Formula; Space group; Theory; Electronic density of states near the Fermi level (within about 0.2 eV) [states/eV per atom]
B2 rhodium aluminide; Pm-3m; RPBE; 0.289